Calculated properties

Formula	Space group	Theory	Remark	E_form [eV per atom]
YSc3Ag4	No. 123	r2SCAN+rVV10	doubtful: it includes the strain energy of another functional's geometry	-0.3
Mo2SiC	No. 44	OFR2	-	0.0
NaIrTe2	No. 194	PBEsol+SOC	doubtful: it includes the strain energy of another functional's geometry	-0.4
BaMgN12	No. 22	MACE-MPA-0+D3(BJ) (machine-learned potential)	-	-0.1
half-Heusler ZrIrAs	-	PET-OMAD-S (machine-learned potential)	-	-0.9
Cd2Zn4Se3Te3	P3m1	DFT (LDA)	doubtful: it includes the strain energy of another functional's geometry	-0.4
TiRhCuAl	No. 216	revTPSS	-	-0.6
ordered Cd0.75Hg0.25S0.75Te0.25	No. 25	PBEsol+D3(BJ)	doubtful: it includes the strain energy of another functional's geometry	-0.4
Ti2SO2	No. 5	DFT (PBEsol)	-	-2.3
PtRh3	No. 25	BEEF-vdW	-	0.0
Zr2AgCu	P4/mmm	DFT (PBEsol)	-	-0.1
Ga4In2N2Sb3As	P1	vdW-DF3-opt2	doubtful: it includes the strain energy of another functional's geometry	-0.1